First-principles data

## NV (charge state −1, cap = 2 × Sn, side = C) in zinc-blende SiC with strain components (+2%, +2%, −2%)
r2SCAN energies of spin-polarised determinants results
energy of the S = 0 state relative to the S = 1 state: 0.036 eV